WC gives a two-dimensional structure of SnGe5S4Se8 (remark: doubtful: it includes the strain energy of another functional's geometry) an alloy formation energy referenced to the corresponding Sn3S2Se4 and Ge3S2Se4 sheets of 6.481 meV atom⁻¹.